CoThP(112) surface [I4_1md]; DFT-r2SCAN; ΔE_ads of undissociated CH4 at the r²SCAN level: -0.19 eV; E_ads(dissociated CH4, adjacent fragments, r2SCAN): -0.57 eV
SnCuLa(10-12) surface [P6_3/mmc]; DFT-r2SCAN; ΔE_ads of undissociated CH4 at the r²SCAN level: -0.23 eV